Computed values

aqueous [Mn(H3SiO4)(H2O)5]²⁺, octahedral, quintet, ligand bound by 1 O, protonated at O ×3; ligand, in any protonation state: silicate by ωB97M-V/SMD//B3LYP-D4 with no outer waters -> Mn–O(ligand) WBI 0.71, Mn–Ow Wiberg bond index (min) 0.19, highest Wiberg bond index (WBI) between Mn and a coordinated water molecule 0.30